NbBr2I2 (Immm, orthorhombic), Se on the Br site (Se_Br), sublattice concentration 1/12 | DFT (LDA) | net spin moment of the cell: 1 μB | largest spin moment on one atom: 0.410 μB
MnHfF6 (R-3), Nb substituting for Hf, 1 in 4 | DFT-PBEsol | net spin moment of the cell: 21 μB | largest spin moment on one atom: 4.365 μB
Be2CuGaSe4 (I-42m, tetragonal), Co on the Cu site (Co_Cu), sublattice concentration 1/4 | DFT-r2SCAN | net spin moment of the cell: 1.999 μB | largest spin moment on one atom: 1.852 μB
RbCrC2O6 (R-3, rhombohedral), neutral Cr-site vacancy (V_Cr), 40 atoms/cell | r2SCAN+rVV10 | net spin moment of the cell: 6 μB | largest spin moment on one atom: 2.113 μB
double perovskite lanthanum zinc titanate, Hf on the La site (Hf_La), sublattice concentration 1/8 | r2SCAN+D3(BJ) | net spin moment of the cell: 1 μB | largest spin moment on one atom: 0.618 μB
Mn2Ga3 (P4/m, tetragonal), Sn on the Ga site (Sn_Ga) (next to 8 Ga and 4 Mn), sublattice concentration 1/18 | DFT-HSE06 (remark: doubtful) | net spin moment of the cell: 44.3 μB
SrZnC2N4 (P21/m), Se substituting for N (site 2 of 3), 1 in 16 | DFT (LDA) | net spin moment of the cell: 0.999 μB | largest spin moment on one atom: 0.247 μB
KRhO2 (R-3m, rhombohedral), N on the O site (N_O), 7.14% N substitution | LAK | net spin moment of the cell: 1 μB | largest spin moment on one atom: 0.309 μB
Nb2Mn3Pt (R-3m), neutral Mn-on-Pt antisite, 24-atom cell | vdW-DF (remark: doubtful) | net spin moment of the cell: 1.788 μB
NaAgTl2F6 (R3, rhombohedral), Cd on the Tl site (Cd_Tl) (6-fold site), sublattice concentration 1/6 | r2SCAN+rVV10 | net spin moment of the cell: 1 μB | largest spin moment on one atom: 0.593 μB
InAsS4 (I-4, tetragonal), Cd on the In site (Cd_In), sublattice concentration 1/5 | TM (remark: doubtful: the moment doesn't fit the electron count, so bands are partly filled on this k-mesh) | net spin moment of the cell: 0.699 μB | largest spin moment on one atom: 0.057 μB
InAlPSb (P1), neutral In vacancy (site 2 of 4), 32-atom cell | DFT-r2SCAN (remark: doubtful: the moment doesn't fit the electron count, so bands are partly filled on this k-mesh) | net spin moment of the cell: 1.899 μB | largest spin moment on one atom: 0.313 μB
WIrCo2 (Ama2), Mn substituting for Co (next to 6 Co, 2 Ir and 4 W), 1 in 16 | DFT-HSE06 (remark: doubtful) | net spin moment of the cell: 20.45 μB
ordered Ba0.25Sr0.75O (Pm-3m, cubic), Br on the O site (Br_O) (next to 2 Ba and 4 Sr), sublattice concentration 1/16 | DFT-HSE06 (remark: doubtful) | net spin moment of the cell: 0.000 μB | largest spin moment on one atom: 0.000 μB
Y3InO6 (R-3, rhombohedral), Hg on the In site (Hg_In) (site 2 of 2), sublattice concentration 1/4 | DFT-r2SCAN | net spin moment of the cell: 1 μB | largest spin moment on one atom: 0.179 μB
CuIn5Se8 (C2), neutral In vacancy (site 2 of 4), 28-atom cell | DFT-r2SCAN (remark: doubtful: the moment doesn't fit the electron count, so bands are partly filled on this k-mesh) | net spin moment of the cell: 1.167 μB | largest spin moment on one atom: 0.166 μB
pyrite-type SnO2 (Pa-3), Ir substituting for Sn, 1 in 8 | DFT-PBEsol | net spin moment of the cell: 1.031 μB | largest spin moment on one atom: 0.612 μB
Ga4Al2As3Sb3 (P3m1), neutral Al vacancy (next to 3 As and 1 Sb), 36-atom cell | r2SCAN+rVV10 (remark: doubtful: the moment doesn't fit the electron count, so bands are partly filled on this k-mesh) | net spin moment of the cell: 0.556 μB | largest spin moment on one atom: 0.121 μB
tristrontium silicate (I4/mcm, tetragonal), La on the Sr site (La_Sr) (10-fold site), sublattice concentration 1/12 | DFT-PBEsol (remark: doubtful: the moment doesn't fit the electron count, so bands are partly filled on this k-mesh) | net spin moment of the cell: 0.552 μB | largest spin moment on one atom: 0.120 μB
Li2US3 (C2/m, monoclinic), neutral S self-interstitial (S_i), 36 atoms/cell | DFT-PBEsol | net spin moment of the cell: 10 μB | largest spin moment on one atom: 1.600 μB
RbTe (P-62m), neutral Rb vacancy (site 1 of 2), 36-atom cell | DFT-r2SCAN (remark: doubtful: the moment doesn't fit the electron count, so bands are partly filled on this k-mesh) | net spin moment of the cell: 0.541 μB | largest spin moment on one atom: 0.060 μB
monocalcium aluminate (P21/m, monoclinic), P on the O site (P_O) (site 2 of 4), 3.12% P substitution | DFT-r2SCAN | net spin moment of the cell: 1 μB | largest spin moment on one atom: 0.393 μB
KLaIn2Cl6 (R3, rhombohedral), neutral Cl-site vacancy (V_Cl) (site 2 of 2), 30 atoms/cell | DFT (LDA) | net spin moment of the cell: 1 μB | largest spin moment on one atom: 0.391 μB
Sr2PtNiO6 (R-3, rhombohedral), La on the Sr site (La_Sr), sublattice concentration 1/6 | HSE03 | net spin moment of the cell: 1 μB | largest spin moment on one atom: 1.336 μB
La3SeO3 (R-3, rhombohedral), N on the O site (N_O), 16.7% N substitution | mBJ | net spin moment of the cell: 1 μB | largest spin moment on one atom: 0.011 μB
SrP (P-62m, hexagonal), Si on the P site (Si_P) (site 1 of 2), sublattice concentration 1/18 | vdW-DF (remark: doubtful: the moment doesn't fit the electron count, so bands are partly filled on this k-mesh) | net spin moment of the cell: 0.500 μB | largest spin moment on one atom: 0.190 μB
galena (lead sulfide), Rh on the Pb site (Rh_Pb), sublattice concentration 1/16 | WC (remark: doubtful) | net spin moment of the cell: 0.997 μB | largest spin moment on one atom: 0.359 μB
GaAl5P2As4 (P3m1, trigonal), neutral Al-site vacancy (V_Al) (site 2 of 5), 48 atoms/cell | r2SCAN+D3(BJ)-ATM (remark: doubtful: the moment doesn't fit the electron count, so bands are partly filled on this k-mesh) | net spin moment of the cell: 1.222 μB | largest spin moment on one atom: 0.307 μB
Mg2GaPN4 (Pmn21), Cu substituting for Mg, 12.5% Cu | optPBE-vdW | net spin moment of the cell: 0.999 μB | largest spin moment on one atom: 0.408 μB
potassium manganese chloride (I4/mcm, tetragonal), neutral Mn-site vacancy (V_Mn), 30 atoms/cell | DFT-r2SCAN | net spin moment of the cell: 2.999 μB | largest spin moment on one atom: 4.429 μB
HfS3 (P21/m), Sb substituting for S (site 3 of 3), 1 in 24 | r2SCAN+D3(BJ) | net spin moment of the cell: 1 μB | largest spin moment on one atom: 0.315 μB
ordered Cd0.5Zn0.5S (Cm, monoclinic), neutral Cd-site vacancy (V_Cd) (site 2 of 2), 32 atoms/cell | HISS (remark: doubtful) | net spin moment of the cell: 2 μB